Calculated properties

When diffusion of the pair of substitutional As and a vacancy on Si sites along the Σ19 (331)[1-10] symmetric tilt grain boundary in diamond-cubic Si (charge 0) is calculated with HSE06 hybrid DFT (remark: not checked against measurements), the defect segregation energy E_seg, referenced to the same defect in bulk silicon (negative if bound) is -1.08 eV.